{"compound": "InGa₃As₂Sb₂", "space_group": "Cmm2", "method": "r²SCAN+SOC", "ΔEf [eV/atom]": -0.29}
{"compound": "Pu2Pd2In", "space_group": "P4/mbm", "method": "r²SCAN", "remark": "not the ground state; doubtful: it includes the strain energy of another functional's geometry", "ΔEf [eV/atom]": -0.69}
{"compound": "YAu₂Ga₂", "space_group": "P4/nmm", "method": "HSE06", "remark": "doubtful: it includes the strain energy of another functional's geometry", "ΔEf [eV/atom]": -0.66}
{"compound": "silver trifluoride", "space_group": "Pnma", "method": "WC", "remark": "doubtful: it includes the strain energy of another functional's geometry", "ΔEf [eV/atom]": -1.01}
{"compound": "zinc selenide", "space_group": "Pmmn", "method": "PET-OMat-S+D3(BJ) (machine-learned potential)", "ΔEf [eV/atom]": -0.54, "experimental value": "ZnSe (F-43m): formation enthalpy -163 kJ/mol (298 K)"}
{"compound": "Y₃Pt", "space_group": "Pnma", "method": "r²SCAN", "ΔEf [eV/atom]": -0.78}
{"compound": "K₂TiF₅", "space_group": "Immm", "method": "SevenNet-0 (machine-learned potential)", "ΔEf [eV/atom]": -3.12}
{"compound": "Mg₃CdZn₄O₈", "space_group": "C2", "method": "GGA-PBEsol", "ΔEf [eV/atom]": -1.83}
{"compound": "Ru₃Pt₂Ag", "space_group": "Cm", "method": "r²SCAN", "ΔEf [eV/atom]": 0.17}
{"compound": "YCuSnS₃", "space_group": "Ama2", "method": "LAK", "remark": "doubtful: it includes the strain energy of another functional's geometry", "ΔEf [eV/atom]": -1.24}
{"compound": "Hf₂IrPd", "space_group": "C2/m", "method": "HSE06", "remark": "doubtful: it includes the strain energy of another functional's geometry", "ΔEf [eV/atom]": -0.97}
{"compound": "YGaSc4Al4N10", "space_group": "C2", "method": "GGA-PBEsol", "ΔEf [eV/atom]": -1.49}
{"compound": "Y2BiSbO6", "space_group": "R3", "method": "MACE-MPA-0+D3(BJ) (machine-learned potential)", "ΔEf [eV/atom]": -2.59}
{"compound": "InGaTe₃", "space_group": "Cc", "method": "SCAN+rVV10", "remark": "doubtful: it includes the strain energy of another functional's geometry", "ΔEf [eV/atom]": -0.31}
{"compound": "In4GaAlSb6", "space_group": "C2", "method": "MS1", "remark": "doubtful: it includes the strain energy of another functional's geometry", "ΔEf [eV/atom]": 0.02}
{"compound": "LaCu₂P₂", "space_group": "P3̄m1", "method": "r²SCAN+rVV10", "ΔEf [eV/atom]": -0.80}